Computed values

* P6$_3$/mmc WS$_2$(0001)/P2$_1$/c La$_2$Si$_2$O$_7$(011) stack: r²SCAN+rVV10 ideal work of separation 0.341 J/m², d$_{min}$ (film–substrate) 3.15 angstrom, interface dipole potential step ΔV 0.549 eV
* Im$\bar{3}$m Nb(110)/Pnma YScO$_3$(001) stack: r²SCAN+rVV10 (remark: this method failed a lab check: work of separation) ideal work of separation 2.25 J/m²
* P21/m HfS3(001) on Cmc21 Bi2SiO5(100): r²SCAN+rVV10 with HSE06 band edges valence band offset of HfS$_3$ with respect to Bi$_2$SiO$_5$ 1.36 eV, conduction band offset of HfS$_3$ with respect to Bi$_2$SiO$_5$ -0.436 eV
* P63/mmc Nb2AlC(10-10) on F-43m YNiBi(110): r²SCAN+rVV10 (remark: this method failed a lab check: work of separation) ideal work of separation 1.84 J/m²
* Im$\bar{3}$m Mo(100)/Fm$\bar{3}$m NbN(100) stack: r²SCAN+rVV10 ideal work of separation 5.85 J/m², d$_{min}$ (film–substrate) 2.12 angstrom, contact potential difference 0.621 eV
* Mg(0001) on a N-ended Ta$_2$N(0001) substrate: r²SCAN+rVV10 ideal work of separation 2.36 J/m², W$_{adh}$ (upper limit 2 × metal surface energy) 1.33 J/m², equilibrium wetting angle θ$_{eq}$ 0 degrees, interlayer distance at the interface 1.26 angstrom
* Pm-3m SrTiO3(100) on I4mm BaSrTi2O6(110) [perovskite (100)]: r²SCAN+rVV10 with HSE06 band edges valence band offset of SrTiO$_3$ with respect to BaSrTi$_2$O$_6$ -0.0240 eV, conduction band offset of SrTiO$_3$ with respect to BaSrTi$_2$O$_6$ 0.00625 eV
* interface of La$_{0.5}$Y$_{0.5}$Al$_{0.25}$Sc$_{0.75}$O$_3$ with Sr$_{0.5}$Ca$_{0.5}$Hf$_{0.25}$Ti$_{0.75}$O$_3$ (substrate: CaZrO$_3$(001)): a dielectric-dependent hybrid with spin–orbit coupling valence band offset of La$_{0.5}$Y$_{0.5}$Al$_{0.25}$Sc$_{0.75}$O$_3$ with respect to Sr$_{0.5}$Ca$_{0.5}$Hf$_{0.25}$Ti$_{0.75}$O$_3$ 0.000109 eV, computed bandgap of La$_{0.5}$Y$_{0.5}$Al$_{0.25}$Sc$_{0.75}$O$_3$ 6.34 eV, computed bandgap of Sr$_{0.5}$Ca$_{0.5}$Hf$_{0.25}$Ti$_{0.75}$O$_3$ 3.84 eV
* FeCo3Al2 (P4/mmm): DFT-r2SCAN exothermicity of the reaction with Mg(s) 0.00 eV per Mg atom, first-step magnesium uptake by weight of starting material 0.0 %
* vertical SnO/WSe$_2$ heterostructure of monolayers: r²SCAN+rVV10 with HSE06 band edges (remark: this method failed a lab check: barrier for holes) valence band offset of WSe$_2$ with respect to SnO 0.913 eV
* Fm-3m Xe(111) on P63/m Si3N4(0001), fit 2: r²SCAN+rVV10 ideal work of separation 0.286 J/m², d$_{min}$ (film–substrate) 3.26 angstrom, interface dipole potential step ΔV -1.23 eV
* R$\bar{3}$m Tl$_2$O(0001)/P6$_3$22 BaAl$_2$O$_4$(0001) stack: r²SCAN+rVV10 ideal work of separation 0.517 J/m², d$_{min}$ (film–substrate) 2.60 angstrom, interface dipole potential step ΔV 0.111 eV